Formula, Case, Theory, Remark, Log10 of the prefactor of the reaction from the adsorbed state in s⁻¹ (250 °C), Log10 of the rate constant of the reaction from the adsorbed state in s⁻¹ (250 °C)
bare W(110), "reaction [C4H7O]* + Mo(NtBu)2(NMe2)2 → NMe2* + [C4H7O]Mo(NtBu)2(NMe2)* (Mo(NtBu)2(NMe2)2 = bis(tert-butylimido)bis(dimethylamido)molybdenum) at a full inhibitor layer of butanal (bound by butanal → C4H7O* + ½ H2; 4.0 per nm²), less one molecule per cell,, 1.48 nm² cell, gas at 10 Pa", transition-state theory on r2SCAN+rVV10, not checked against measurements; an unconfirmed saddle; its electronic state is in doubt; with estimated vibrations, 9.3, -8.6
amorphous SiO2 with 4.1 F per nm², "reaction F* + SiMe3(NMe2) → NMe2* + SiMe3F (SiMe3(NMe2) = (dimethylamino)trimethylsilane), 1.45 nm² cell, gas at 10 Pa", transition-state theory on r2SCAN+rVV10, this method missed its lab check on sticking probabilities; one patch of a glass that a learned potential made; the slab has a lower form; with estimated vibrations, 10.4, -0.4
a-Si₃N₄ slab terminated by NH₂ (4.3 nm⁻²) and NH (4.3 nm⁻²), "reaction [C5H7O2]* + HfCp2Cl2 → Cl* + [C5H7O2]Hf(C5H5)2Cl (HfCp2Cl2 = dichlorobis(cyclopentadienyl)hafnium) at a full inhibitor layer of acetylacetone (enol) (bound by Hacac + NH2* → C5H7O2* + NH3; 3.4 per nm²), less one molecule per cell,, 1.16 nm² cell, gas at 10 Pa", transition-state theory on r2SCAN+rVV10, "not checked against measurements; a higher saddle may lie on the way; from a constrained structure, not a true saddle; its edge-sharing tetrahedra may be unusually reactive; one patch of a glass that a learned potential made; the slab has a lower form; with estimated vibrations", 11.3, -24.6
"Ru (0001), bare", "reaction [C3H7O]* + Hf(NMe2)4 → NMe2* + [C3H7O]Hf(NMe2)3 (Hf(NMe2)4 = tetrakis(dimethylamido)hafnium) at a full inhibitor layer of isopropanol (bound by iPrOH → C3H7O* + ½ H2; 3.8 per nm²), 1.57 nm² cell, gas at 10 Pa", transition-state theory on r2SCAN+rVV10, "not checked against measurements; from a constrained structure, not a true saddle; the top may be a constrained point on the way into the layer; with estimated vibrations", 8.6, -4.3